S-doped Cu Σ5(210) grain boundary (interstitial site 1, 2× cell) | r2SCAN | segregation energy per defect -1.01 eV | excess volume ΔV/A 0.810 Å | grain boundary specific resistivity 0.649 fΩ m²
a Σ7 twist (0001) grain boundary in Ru with C for its roomy atom and S for its tight atom | PET-MAD (a learned potential) | segregation energy per defect -0.573 eV | excess volume ΔV/A 0.656 Å
Mo Σ11(332) grain boundary with C at interstitial site 1 | r2SCAN | segregation energy per defect -2.21 eV | grain boundary formation energy 0.425 J/m² | excess volume ΔV/A 0.407 Å | grain boundary specific resistivity 0.9809 fΩ m²
Cu Σ3(110) twist GB with V_Cu (loose site) + V_Cu (tight site) | PET-MAD (a learned potential) | segregation energy per defect -0.685 eV | grain boundary formation energy 1.36 J/m² | excess volume ΔV/A 0.433 Å
a Σ19(116) grain boundary in Mo with O in hole 2 | PET-MAD (a learned potential) | segregation energy per defect -2.15 eV | excess volume ΔV/A 0.338 Å
Σ3(110) twist grain boundary in Mo with S substituted at the loose site | PET-MAD (a learned potential) | segregation energy per defect -0.946 eV | grain boundary formation energy -0.0657 J/m² | excess volume ΔV/A 0.599 Å
Ru (101̄3) GB + 2 C (interstitial, sites 1 and 2) | PET-MAD (a learned potential) | segregation energy per defect -0.393 eV | grain boundary formation energy 0.0571 J/m² | excess volume ΔV/A 0.464 Å
a Σ3(112) grain boundary in Mo with its roomy atom taken out, in a 2-fold cell | r2SCAN | segregation energy per defect -0.483 eV | excess volume ΔV/A 0.498 Å
(101̄4) grain boundary in ruthenium doped interstitially with sulfur at position 1 | PET-MAD (a learned potential, grain ang: 18, relaxed ang: 12) | segregation energy per defect -1.70 eV | excess volume ΔV/A 0.549 Å
(112̄1) grain boundary in Ru with O substituted at both the large- and small-volume sites | PET-MAD (a learned potential) | segregation energy per defect -0.88 eV | grain boundary formation energy -0.662 J/m² | excess volume ΔV/A 1.01 Å